{"compound": "Ir(111), with a quarter layer of O in fcc hollows (2×2)", "system": "I atom (bonded to Ti, and to Ir of the surface) of intact adsorbed TiI4, coverage 0.98 per nm²", "method": "RPBE ΔSCF on r2SCAN+rVV10 geometries", "remark": "its lab check passed, but had no case like this; at best metastable, as a reacted form is lower; a bond of the surface opens", "I 3d5/2 core-level binding energy relative to EF (calibrated against one experimental peak) [eV]": 618.90}
{"compound": "bare W(110)", "system": "I atom (bonded to 3 W of the surface; one of 4 alike) of reacted SiI4 (split into Si (on W) and 4 × I (on W)), coverage 0.88 per nm²", "method": "PBEsol ΔSCF on r2SCAN+rVV10 geometries", "remark": "its lab check passed, but had no case like this; other products may be lower", "I 3d5/2 core-level binding energy relative to EF (calibrated against one experimental peak) [eV]": 620.17}